Simulation summary

compound; case; method; remark; C 1s XPS binding-energy shift relative to C bonded to 3 H and C in gaseous propan-2-ol, mean over 2 such atoms [eV]
α-cristobalite SiO2 (101) with silanol number αOH = 4.9 nm⁻² (single silanols); "C atom (in C9H23HfN2O; bonded to 3 H and C; one of 4 alike) of the adsorbed product of the step O-Hf(NEtMe)3* + iPrOH → O-Hf(NEtMe)2(OiPr)* + HNEtMe (earlier: Hf(NEtMe)4 binds at O-H and loses NEtMe as HNEtMe), coverage = 0.61/nm2"; PBEsol ΔSCF on r2SCAN+rVV10 geometries; "not checked against measurements; the product may have lower forms"; -0.81